{"compound": "Au₂Ag₈InSb", "space_group": "C2/m, monoclinic", "method": "r2SCAN", "remark": "doubtful", "density of states within about 0.4 eV of the Fermi level [states/eV per atom]": 0.242, "energy of mixing from AuAg4In and AuAg4Sb in the Cmmm structure [meV/atom]": 0.551}
{"compound": "AgZn4", "space_group": "C2/m", "method": "PBEsol", "lattice constant a [Å]": 9.010, "lattice constant b [Å]": 2.808, "lattice constant c [Å]": 6.565, "density [g/cm³]": 8.445, "mean distance to the nearest neighbour [Å]": 2.673, "β of the conventional cell [°]": 119.0}
{"compound": "Sc₂HfIr₂", "space_group": "P3̄m1, trigonal", "system": "+2.25% uniaxial deformation along [112̄0]", "method": "vdW-DF3-opt2", "volume [Å³ per atom]": 19.6}
{"compound": "titanite-type CaGe₂O₅", "space_group": "C2/c, monoclinic", "system": "+2% equibiaxial strain in (001)", "method": "rigid-ion Morse (force field)", "energy relative to the unstrained cell [meV/atom]": 6.860, "mean in-plane stress, positive in tension [GPa]": 4.469}
{"compound": "HfRuNiSi₂", "space_group": "I4̄m2, tetragonal", "method": "PET-OMat-S (machine-learned potential)", "shear modulus (Hill average) [GPa]": 80.74, "Young's modulus (Hill average) [GPa]": 211.7, "elastic constant C11 [GPa]": 259.5, "elastic constant C12 [GPa]": 154.4, "elastic constant C13 [GPa]": 132.7, "elastic constant C33 [GPa]": 322.1}
{"compound": "ordered Mg₀.₅Cd₀.₂₅Zn₀.₂₅O", "space_group": "R3̄m, rhombohedral", "system": "at 15 GPa", "method": "r²SCANh", "computed band gap [eV]": 3.65}
{"compound": "ordered Cd₀.₂₅Hg₀.₅Zn₀.₂₅Te", "space_group": "P4̄m2, tetragonal", "system": "+1% equibiaxial strain in (110)", "method": "GW (G0W0 from HSE06)", "computed band gap [eV]": 0.82}
{"compound": "ordered BeMgSe₁.₅Te₀.₅", "space_group": "R3m, rhombohedral", "system": "uniaxial [11̄00] strain of +2%, laterally clamped", "method": "LDA", "energy relative to the unstrained cell [meV/atom]": 2.302, "uniaxial stress, positive in tension [GPa]": 1.661}